With HSE06, we obtain for orthorhombic Ba3 O8 Sn2 Sr1 [Amm2, #38] a calculated least direct gap of 4.41 eV.
Calculations on tetragonal Ba1 Fe1 I4 [I-42m, #121] with r2SCAN yield an energy of formation of -1.19 eV per atom.
With r²SCAN+rVV10, we obtain for trigonal Hg3 O1 [P3121, #152] a net moment of 0.00 μB per atom.
With r2SCAN, we obtain for ellisite (Tl3AsS3) [R3m] a shear modulus of 7 GPa and a Young's modulus of 19 GPa.
With PBE, we obtain for tetragonal Al3 B4 Be5 [I-42m, #121] a bulk modulus of 142 GPa.
Calculations on Lu2Ir3Al [P63/mmc] (no spin) with r2SCAN yield an energy of formation of -1.04 eV per atom.
With mBJ, we obtain for orthorhombic Ac1 Cs1 Hg1 Te3 [Cmcm, #63] a calculated band gap in mBJ of 1.76 eV.
Calculations on cubic perovskite thallium manganese trichloride (transition: Néel) with PBE force theorem, Monte Carlo yield a Néel temperature by the force theorem of 469 K. In experiments on TlMnCl3 (phase not stated), the Néel temperature is 120 K (magnetometry).
With r2SCAN, we obtain for Li2ZnSiO4 [Pmn21] an electronic permittivity by r2SCAN of 2.86.
Calculations on Cs2PtBr6 [Fm-3m] with PBE yield a density of 4.62 g/cm³, an energy above competing phases of -109 meV/atom and a cohesive energy of 2.76 eV/atom.
With PBE, we obtain for tetragonal Ge1 Sr1 Ti1 [P4/nmm, #129] a largest atomic moment of 0.30 μB, a magnetisation of 0.00 T, a size of the spin polarisation at Fermi level of 0.0 % and a lead of parallel spins over the best other order of -1 meV per magnetic atom.
With r²SCAN+U, we obtain for SrMnO2 [Pmmn] a largest atomic moment of 4.04 μB, a magnetisation of 0.00 T and a lead of parallel spins over the best other order of -66.2 meV per magnetic atom.
Calculations on LiRh2Ge [Fm-3m] with r2SCAN yield a net moment of 0.00 μB per atom.
With r²SCAN+U, we obtain for orthorhombic Cl5 Mn1 Rb2 [Cmcm, #63] (remark: the magnetic order is undecided) a largest atomic moment of 3.72 μB, a magnetisation of 0.19 T and a lead of parallel spins over the best other order of 0.0 meV per magnetic atom.
Calculations on Sr2Sb2O2Se3 [C2/m] with r2SCAN yield an energy of formation of -1.68 eV per atom.
Calculations on tetragonal Cd1 Cu1 Rb1 S2 [I-4m2, #119] with r2SCAN yield a density of 4.63 g/cm³, an energy above competing phases of 68 meV/atom and a cohesive energy of 3.12 eV/atom.